Calculated properties

With B3LYP-D4/C-PCM with no outer waters, we obtain for the aqueous species Ga(SO3)(H2O)5⁺ (octahedral, singlet, ligand bound by 1 O; ligand, in any protonation state: sulfite) an O–H bond length for the most positively charged H of 0.974 Å, a zero-point energy (ZPE) of 362.0 kJ/mol and a coordination number of Ga of 6.